Simulation summary

We ran DFT-PBEsol on the (001) LiAg2 surface (space group P2/m) (slab thickness = 13.8 Å) and found that its γ_surf is 0.89 J/m². When the (100) TaV surface (space group P21/m) (slab thickness = 5.5 Å) is calculated with RPBE (remark: doubtful: it includes the strain energy of another functional's geometry), the γ_surf is 2.66 J/m². We ran DFT-r2SCAN on the (11-20) surface of Ga4AlP5 (space group R3m) (7.7 Å film) (remark: doubtful: it includes the strain energy of another functional's geometry) and found that its γ_surf is 0.93 J/m². We ran vdW-DF2 on the (001) surface of HfPtSi (space group Pnma) (7.5 Å film) (remark: doubtful: it includes the strain energy of another functional's geometry) and found that its γ_surf is 1.76 J/m². We ran DFT-PBEsol on the (100) surface of BaSrSi4 (space group I-4m2) (6.7 Å film) and found that its γ_surf is 0.88 J/m². We ran DFT-PBEsol on the (11-20) alpha-molybdenum diboride surface (slab thickness = 7.6 Å) and found that its γ_surf is 2.61 J/m². When the (10-10) surface of NiAs-type SnCu (space group P63/mmc) (3.6 Å film) is calculated with PET-OMat-S (machine-learned potential), the γ_surf is 0.65 J/m². We ran DFT (LDA) on the (010) surface of TiVO4 (space group Cmmm) (6.5 Å film) (remark: doubtful: it includes the strain energy of another functional's geometry) and found that its γ_surf is 0.68 J/m².